r²SCAN gives an O atom (bonded to 3 Ga and 1 Zn; 3.04 Å from the defect) at an O vacancy (charge 0; the missing O was bonded to 2 Ga and 1 Zn; nearest metals Ga at 1.5 Å, Ga at 1.6 Å, Zn at 2.2 Å, Zn at 3.6 Å and Zn at 3.6 Å) in amorphous InGaZnO_x (In/Ga/Zn molar ratio 1/4/1) (remark: not checked against measurements; a learned potential made the glass; with the core hole its sign may differ) an initial-state ΔBE(O 1s) vs. the O mean in the defect-free film of -0.26 eV and an initial-state O 1s core-level shift (CLS) from the same atom's binding energy in the pristine structure of -0.13 eV.
r²SCAN predicts that an O atom (neighbours Ga at 1.83 Å (which has 4 O), Ga at 1.89 Å (5 O), Ga at 2.14 Å (5 O); 1.59 Å from the defect) at an O vacancy (charge +2; the missing O was bonded to 3 Ga; nearest metals Ga at 1.4 Å, Ga at 2.0 Å, Ga at 2.3 Å, Ga at 2.7 Å and Ga at 3.3 Å) in amorphous form of Ga₂O₃ (remark: not checked against measurements; a learned potential made the glass; without the cell's charged background, about 0.2 eV higher per unit of positive charge; with the core hole its sign may differ) has an initial-state ΔBE(O 1s) vs. the O mean in the defect-free film of -0.60 eV and an initial-state O 1s core-level shift (CLS) from the same atom's binding energy in the pristine structure of -0.75 eV.
r²SCAN gives an O atom (bonded to 4 In; 3.04 Å from the defect) at an O vacancy holding one H (charge +1; as H on metal; the missing O was bonded to 4 In; nearest metals In at 2.1 Å, In at 2.1 Å, In at 2.4 Å, In at 2.5 Å and In at 3.5 Å) in amorphous form of In₂O₃ (remark: not checked against measurements; a learned potential made the glass; without the cell's charged background, about 0.2 eV higher per unit of positive charge; with the core hole its sign may differ) an initial-state ΔBE(O 1s) vs. the O mean in the defect-free film of 0.71 eV and an initial-state O 1s core-level shift (CLS) from the same atom's binding energy in the pristine structure of 0.08 eV.
r²SCAN gives an O atom (bonded to 1 In, 2 Ga and 1 Zn; 3.01 Å from the defect) at an O vacancy (charge +2; the missing O was bonded to 1 In, 1 Ga and 1 Zn; nearest metals Ga at 1.9 Å, Zn at 2.1 Å, In at 3.0 Å, In at 3.1 Å and In at 3.4 Å) in amorphous InGaZnO_x (In/Ga/Zn molar ratio 1/2/1) (remark: not checked against measurements; a learned potential made the glass; the structure isn't a minimum in HSE06; includes a lasting rearrangement of the glass; without the cell's charged background, about 0.2 eV higher per unit of positive charge; with the core hole its sign may differ) an initial-state ΔBE(O 1s) vs. the O mean in the defect-free film of 0.71 eV and an initial-state O 1s core-level shift (CLS) from the same atom's binding energy in the pristine structure of -0.09 eV.
r²SCAN predicts that an O atom (bonded to 4 Zn; 3.25 Å from the defect) at an O vacancy holding one H (charge -1; as H on metal; the missing O was bonded to 4 Zn; nearest metals Zn at 1.9 Å, Zn at 2.0 Å, Zn at 2.1 Å, Zn at 2.2 Å and Zn at 3.4 Å) in a-GaZnO (Ga:Zn = 1:5) (remark: not checked against measurements; a learned potential made the glass; it may ionize in a larger cell; metals trap two of the electrons, and in HSE06 such forms are almost never as stable as charge +1; without the cell's charged background, about 0.2 eV higher per unit of positive charge; with the core hole its sign may differ) has an initial-state ΔBE(O 1s) vs. the O mean in the defect-free film of 0.06 eV and an initial-state O 1s core-level shift (CLS) from the same atom's binding energy in the pristine structure of -0.07 eV.
r²SCAN predicts that an O atom (bonded to 1 Ga and 3 Zn; 3.08 Å from the defect) at an O vacancy with one H 2.5 Å away (charge -1; as H on metal; the missing O was bonded to 1 Ga and 2 Zn; the metals nearest to the vacant site are Ga at 1.6 Å, Zn at 1.7 Å, Zn at 2.2 Å, Ga at 2.9 Å and Ga at 3.3 Å) in a-GaZnO (Ga:Zn = 1:1) (remark: not checked against measurements; a learned potential made the glass; metals trap two of the electrons; without the cell's charged background, about 0.2 eV higher per unit of positive charge; with the core hole its sign may differ) has an initial-state ΔBE(O 1s) vs. the O mean in the defect-free film of -0.38 eV and an initial-state O 1s core-level shift (CLS) from the same atom's binding energy in the pristine structure of -0.06 eV.
r²SCAN predicts that an O atom (bonded to 2 In, 1 Ga and 1 Zn; 2.96 Å from the defect) at an O vacancy with one H 3.9 Å away (charge -1; as H on metal; the missing O was bonded to 2 In and 1 Zn; the metals nearest to the vacant site are Ga at 1.1 Å, Zn at 1.8 Å, Zn at 2.0 Å, In at 3.3 Å and Zn at 3.4 Å) in amorphous InGaZnO_x (In/Ga/Zn molar ratio 3/1/1) (remark: not checked against measurements; a learned potential made the glass; it may ionize in a larger cell; metals trap two of the electrons, and in HSE06 such forms are almost never as stable as charge +1; without the cell's charged background, about 0.2 eV higher per unit of positive charge; with the core hole its sign may differ) has an initial-state ΔBE(O 1s) vs. the O mean in the defect-free film of 0.21 eV and an initial-state O 1s core-level shift (CLS) from the same atom's binding energy in the pristine structure of -0.09 eV.
r²SCAN gives an O atom (bonded to 3 In and 1 Zn; 3.86 Å from the defect) at interstitial H (charge -1; as H on metal; nearest metals In at 1.8 Å, In at 1.8 Å, In at 3.2 Å, In at 3.5 Å and In at 3.6 Å) in a-InZnO (In:Zn = 2:1) (remark: not checked against measurements; a learned potential made the glass; usually not the lowest form at this charge; includes a lasting rearrangement of the glass; without the cell's charged background, about 0.2 eV higher per unit of positive charge; with the core hole its sign may differ) an initial-state ΔBE(O 1s) vs. the O mean in the defect-free film of -0.06 eV and an initial-state O 1s core-level shift (CLS) from the same atom's binding energy in the pristine structure of -0.46 eV.
r²SCAN predicts that an O atom (bonded to 4 In; 3.27 Å from the defect) at an O vacancy (charge +2; the missing O was bonded to 3 In and 1 Zn; nearest metals In at 2.0 Å, Zn at 2.2 Å, In at 2.4 Å, In at 2.5 Å and In at 3.5 Å) in a-InZnO (In:Zn = 1:1) (remark: not checked against measurements; a learned potential made the glass; without the cell's charged background, about 0.2 eV higher per unit of positive charge; with the core hole its sign may differ) has an initial-state ΔBE(O 1s) vs. the O mean in the defect-free film of 0.26 eV and an initial-state O 1s core-level shift (CLS) from the same atom's binding energy in the pristine structure of -0.14 eV.
r²SCAN predicts that an O atom (bonded to 2 Ga and 1 Zn; to 3 Ga and 1 Zn without the defect; 1.33 Å from the defect) at an O vacancy (charge +2; the missing O was bonded to 3 Ga and 1 Zn; nearest metals Ga at 1.9 Å, Ga at 2.3 Å, Zn at 2.5 Å, Ga at 2.8 Å and Ga at 3.0 Å) in a-GaZnO (Ga:Zn = 5:1) (remark: not checked against measurements; a learned potential made the glass; includes a lasting rearrangement of the glass; without the cell's charged background, about 0.2 eV higher per unit of positive charge; with the core hole its sign may differ) has an initial-state ΔBE(O 1s) vs. the O mean in the defect-free film of 0.42 eV and an initial-state O 1s core-level shift (CLS) from the same atom's binding energy in the pristine structure of 0.58 eV.
r²SCAN gives an O atom (bonded to 1 In and 2 Ga; 2.63 Å from the defect) at interstitial H (charge -1; as H on metal; nearest metals Ga at 1.5 Å, In at 2.3 Å, Ga at 3.2 Å, In at 3.3 Å and Ga at 3.3 Å) in a-InGaO (In:Ga = 1:1) (remark: not checked against measurements; a learned potential made the glass; usually not the lowest form at this charge; without the cell's charged background, about 0.2 eV higher per unit of positive charge; with the core hole its sign may differ) an initial-state ΔBE(O 1s) vs. the O mean in the defect-free film of -0.18 eV and an initial-state O 1s core-level shift (CLS) from the same atom's binding energy in the pristine structure of -0.67 eV.
r²SCAN predicts that an O atom (bonded to 1 In, 1 Ga and 2 Zn; 3.99 Å from the defect) at interstitial H (charge +1; as a hydroxyl; nearest metals In at 2.4 Å, Zn at 2.4 Å, Zn at 2.5 Å, Zn at 2.6 Å and Zn at 2.7 Å) in amorphous InGaZnO_x (In/Ga/Zn molar ratio 2/1/3) (remark: not checked against measurements; a learned potential made the glass; without the cell's charged background, about 0.2 eV higher per unit of positive charge; with the core hole its sign may differ) has an initial-state ΔBE(O 1s) vs. the O mean in the defect-free film of 0.61 eV and an initial-state O 1s core-level shift (CLS) from the same atom's binding energy in the pristine structure of 0.17 eV.
r²SCAN gives an O atom (bonded to 3 In and 1 Ga; 3.51 Å from the defect) at interstitial H (charge -1; as H on metal; nearest metals Ga at 1.5 Å, Ga at 2.5 Å, Ga at 2.7 Å, In at 2.9 Å and In at 3.2 Å) in amorphous InGaZnO_x (In/Ga/Zn molar ratio 2/3/1) (remark: not checked against measurements; a learned potential made the glass; usually not the lowest form at this charge; without the cell's charged background, about 0.2 eV higher per unit of positive charge; with the core hole its sign may differ) an initial-state ΔBE(O 1s) vs. the O mean in the defect-free film of -0.36 eV and an initial-state O 1s core-level shift (CLS) from the same atom's binding energy in the pristine structure of -0.21 eV.
r²SCAN gives an O atom (bonded to 2 Ga and 2 Zn; 3.76 Å from the defect) at interstitial H (charge +1; as a hydroxyl; nearest metals Ga at 2.2 Å, Zn at 2.4 Å, Zn at 2.4 Å, Zn at 2.5 Å and In at 2.7 Å) in amorphous InGaZnO₄ generated with a cooling rate of 3 K/ps (remark: not checked against measurements; a learned potential made the glass; without the cell's charged background, about 0.2 eV higher per unit of positive charge; with the core hole its sign may differ) an initial-state ΔBE(O 1s) vs. the O mean in the defect-free film of 0.49 eV and an initial-state O 1s core-level shift (CLS) from the same atom's binding energy in the pristine structure of 0.46 eV.
r²SCAN predicts that an O atom (bonded to 1 In and 3 Zn; 2.79 Å from the defect) at interstitial H (charge -1; as H on metal; nearest metals Zn at 1.7 Å, In at 2.0 Å, Zn at 2.8 Å, In at 3.3 Å and Zn at 3.4 Å) in amorphous InGaZnO_x (In/Ga/Zn molar ratio 1/1/4) (remark: not checked against measurements; a learned potential made the glass; usually not the lowest form at this charge; without the cell's charged background, about 0.2 eV higher per unit of positive charge; with the core hole its sign may differ) has an initial-state ΔBE(O 1s) vs. the O mean in the defect-free film of -0.32 eV and an initial-state O 1s core-level shift (CLS) from the same atom's binding energy in the pristine structure of -0.25 eV.
r²SCAN gives an O atom (bonded to 3 Ga; 2.71 Å from the defect) at an O vacancy (charge 0; the missing O was bonded to 2 In and 2 Ga; nearest metals In at 1.8 Å, Ga at 2.1 Å, Ga at 2.1 Å, In at 2.6 Å and Ga at 3.3 Å) in a-InGaO (In:Ga = 1:2) (remark: not checked against measurements; a learned potential made the glass; with the core hole its sign may differ) an initial-state ΔBE(O 1s) vs. the O mean in the defect-free film of 0.47 eV and an initial-state O 1s core-level shift (CLS) from the same atom's binding energy in the pristine structure of 0.28 eV.